{"compound": "Ru", "space_group": "P63/mmc", "system": "interstitial N paired with Ta substituting for Ru, 96-site supercell, 2.05 Å apart, sharing 4 host neighbours, N beside 5 Ru", "method": "r2SCAN", "change in the relaxation volume on pairing [Å³]": -0.3, "largest displacement of a host atom [Å]": 0.15, "Bader charge of Ta [e]": 1.48, "shortest Ta-Ru distance [Å]": 2.61, "displacement of Ta off the lattice site [Å]": 0.12, "Bader charge of N [e]": -1.20}
{"compound": "Mo", "space_group": "Im-3m", "system": "H-O pair (interstitial H and interstitial O), 108-site supercell, 2.54 Å apart, sharing no host neighbours, H beside 4 Mo, O beside 4 Mo", "method": "r2SCAN", "change in the relaxation volume on pairing [Å³]": 0.6, "largest displacement of a host atom [Å]": 0.34, "Bader charge of H [e]": -0.53, "shortest H-Mo distance [Å]": 1.85, "Bader charge of O [e]": -1.25, "shortest O-Mo distance [Å]": 1.94}
{"compound": "CuAl2", "space_group": "I4/mcm", "system": "Mn-F pair (Mn on Cu's site and interstitial F), θ phase structure, 96-site supercell, 4.24 Å apart, sharing no host neighbours, F beside 2 Al", "method": "r2SCAN", "change in the relaxation volume on pairing [Å³]": 2.3, "largest displacement of a host atom [Å]": 0.51, "shortest Mn-Cu distance [Å]": 2.41, "displacement of Mn off the lattice site [Å]": 0.02, "shortest F-Al distance [Å]": 1.82}
{"compound": "Ir", "space_group": "Fm-3m", "system": "Si-O pair (Si on Ir's site and O off-centre on a vacant Ir site), 108-site supercell, 2.97 Å apart, on lattice sites 2.72 Å apart, sharing 1 host neighbour, O beside 3 Ir", "method": "r2SCAN", "change in the relaxation volume on pairing [Å³]": 0.4, "largest displacement of a host atom [Å]": 0.14, "Bader charge of Si [e]": 0.94, "shortest Si-Ir distance [Å]": 2.62, "displacement of Si off the lattice site [Å]": 0.06, "Bader charge of O [e]": -0.80}